Calculated properties

We ran HSE12s on Al2 C1 Ca6 in C2/m (lattice fixed to that of Ca$_{6}$Al$_{2}$O) and found that its calculated bandgap energy is 0.00 eV.